Simulation summary

* Ag4Au5Cu6 [R3]: DFT-r2SCAN density of states within about 0.4 eV of the Fermi level 0.290 states/eV per atom
* Sb2SnTe5 [P1]: HSE06+D3 calculated band gap 1.15 eV
* Nb3V2C2N3 [P3m1], neutral C-site vacancy (next to 3 Nb and 3 V), 40-atom cell: DFT-PBEsol density of states within about 0.4 eV of the Fermi level 0.481 states/eV per atom
* Ge3S2I2 [C2/m]: DFT (LDA) mean electron effective mass 0.19 electron masses
* CdZn2S3 [R3m]: DFT-HSE06 calculated widest gap near the Fermi level 2.656 eV, calculated gap between filled and empty levels 2.656 eV
* Mg5CuZn4 [P4/mmm]: DFT-PBEsol density of states within about 0.4 eV of the Fermi level 0.293 states/eV per atom
* Ba2Au3InGa4 [P-4m2], neutral Ga-on-Au antisite (4-fold site), 30-atom cell, from the pure elements: DFT-HSE06 (remark: doubtful: it includes the strain energy of another functional's geometry) formation energy 0.13 eV
* HfZn8(100) surface [I4/mmm], 8.3 Å film: DFT-HSE06 (remark: doubtful: it includes the strain energy of another functional's geometry) surface energy 0.98 J/m²